Calculated properties

1. Sc4ZnAl3 (R-3m), (02-21) surface: r²SCAN surface formation energy 1.6 J m-2
2. rubidium indium telluride RbInTe2 (No. 140), (301)-oriented surface: r²SCAN surface formation energy 0.2 J m-2
3. Mn-Fe compound MnFe8 (No. 148), (21-31)-oriented surface: r²SCAN surface formation energy 2.3 J m-2
4. PbPd2O4 (I41/a), (100) surface: r²SCAN surface formation energy 1.3 J m-2
5. potassium barium bismuth oxide KBaBi2O6 (No. 121), (110)-oriented surface: r²SCAN surface formation energy 0.7 J m-2
6. Mg-Ag compound Mg3Ag4 (No. 139), (107)-oriented surface: r²SCAN surface formation energy 0.9 J m-2
7. scandium copper oxide Sc3CuO (No. 63), (131)-oriented surface: r²SCAN surface formation energy 1.4 J m-2
8. FeCo5Al4 (R-3m), (11-20) surface: r²SCAN surface formation energy 2.4 J m-2